Simulation summary

With r2SCAN meta-GGA, we obtain for a Σ = 5 (210) grain boundary in pure iridium a boundary energy of 1.62 J/m², an excess volume of 0.393 Å and a specific resistance of 0.4867 fΩ m². Calculations on the Ru (11-24) grain boundary with r2SCAN meta-GGA yield a boundary energy of 1.94 J/m², an excess volume of 0.342 Å and a specific resistance of 0.7828 fΩ m². Calculations on a Σ11(332) grain boundary in Rh, second form with PET-MAD (a learned potential) yield a boundary energy of 1.30 J/m² and an excess volume of 0.273 Å. With PET-MAD (a learned potential), we obtain for a Σ17(410) grain boundary in Cu, second form a boundary energy of 1.22 J/m² and an excess volume of 0.255 Å.